Simulation summary

With r2SCAN+rVV10, we obtain for a surface Zn atom (bonded to 3 O, and to C of the adsorbate; 1.7 Å below the adsorbate-free surface's top heavy atom) beside intact adsorbed Pt(MeCp)Me3 on bare non-crystalline InGaZnO4 (0.86 nm⁻² coverage) (remark: one small patch, and a learned potential made the glass) a smallest bonded Zn–O distance of 1.90 Å, a longest Zn–O bond length of 1.99 Å and a d(Zn–C_ads) of 2.25 Å.
With r2SCAN+rVV10, we obtain for a surface Zn atom (bonded to 3 O, and to Cl of the adsorbate; 1.3 Å below the adsorbate-free surface's top heavy atom) beside reacted SiMe3Cl (split into C3H9Si (on O) and Cl (on Zn)) on hydroxyl-terminated wurtzite ZnO(0001) with bridging OH at a surface density of 5.6 nm⁻² (0.92 nm⁻² coverage) (remark: the slab has an unscreened polarization field; other products may be lower) a smallest bonded Zn–O distance of 1.94 Å, a longest Zn–O bond length of 1.95 Å and a d(Zn–Cl_ads) of 2.40 Å.